First-principles data

formula & system & method & remark & result \\
\hline
amorphous InGaZnO4 & Ga atom (neighbours O at 1.78, 1.85 and 1.87 Å; H at 1.63 Å; nearest metal Zn at 2.87 Å; 1.63 Å from the defect) at an O vacancy holding one H (charge +1; as H on metal; the missing O was bonded to 2 In, 1 Ga and 1 Zn; nearest metals Ga at 1.7 Å, In at 2.4 Å, Zn at 2.6 Å, In at 2.8 Å and Zn at 3.2 Å) & r2SCAN ΔSCF & not checked against measurements; a learned potential made the glass; without the cell's charged background, about 0.2 eV higher per unit of positive charge & Ga 2p chemical shift in binding energy, referenced to the average of all Ga sites in the defect-free film 0.16 eV \\
(101) face of alpha-cristobalite SiO2 carrying 4.9 hydroxyls per square nanometre as single silanols & C atom (in C13H17HfO; bonded to 3 C and Hf; one of 2 alike) of the adsorbed product of the step O-H* + Hf(MeCp)2Me(OMe) → O-Hf(MeCp)2(OMe)* + CH4, adsorbed at a surface density of 0.61 × 10¹⁴ per cm² & HSE06 ΔSCF on r2SCAN+rVV10 geometries & its lab check passed, but had no case like this; the product may have lower forms & binding energy E_b of the carbon 1s level with respect to the vacuum level of the surface without adsorbates (calibrated to one measured line) 290.36 eV \\